DFT results

At the HSE level, the (11-20) surface of Ca2SnTe3 (space group P-3m1) (4.5 Å film) shows a CBM depth below vacuum of 2.52 eV.

At the r²SCAN level, tetragonal RbK2Mn2F7 (space group I4/mmm) (remark: not the ground state) shows a computed largest spacing between adjacent energy levels near the Fermi level of 2.258 eV and a computed energy gap between occupied and unoccupied states of 2.258 eV.